First-principles data

Calculations on Cu6Si2N (Fm-3m) with PBEsol yield a bulk modulus of 156 GPa.

Calculations on Br₄Cl₄CsFr₃ (Amm2, No. 38) with r2SCAN yield a bulk modulus of 9 GPa.

With PBEsol, we obtain for GeInLu₂ (Amm2, No. 38) a bulk modulus of 79 GPa.

Calculations on strontium hexafluoroplumbate (Fm3̄m, No. 225) with PBEsol yield a bulk modulus of 48 GPa.

With MACE-MPA-0+D3(BJ) (machine-learned potential), we obtain for Bi3SbTe4S2 (Pm) a bulk modulus of 34 GPa.

Calculations on Ga3AlP2Sb2 (Pmm2) with MACE-MPA-0 (machine-learned potential) yield a bulk modulus of 63 GPa.

With HSE06, we obtain for Al₆CuTi (Fm3̄m, No. 225) a bulk modulus of 107 GPa.

With HSE06, we obtain for ScHfRuFe (F-43m) a bulk modulus of 167 GPa.

Calculations on Al₂LiLu₃ (P4/mmm, No. 123) with HSE06 yield a bulk modulus of 50 GPa.

With PBEsol, we obtain for Al₂BIn₂Sb₅ (Imm2, No. 44) a bulk modulus of 54 GPa.

Calculations on Cl₆HgPb (R3̄, No. 148) with optB88-vdW yield a bulk modulus of 29 GPa.

Calculations on K2PdO2 (Cmc21) with PBEsol yield a bulk modulus of 59 GPa.

Calculations on Cl₆MgRbSc (P312, No. 149) with PET-OMAD-S (machine-learned potential) yield a bulk modulus of 18 GPa.

Calculations on AsPtY (P6̄m2, No. 187) with PBEsol yield a bulk modulus of 122 GPa.

With LDA, we obtain for Au₂Hf (I4/mmm, No. 139) a bulk modulus of 193 GPa.

Calculations on AgMg₆Sn (P4/mmm, No. 123) with PBEsol yield a bulk modulus of 48 GPa.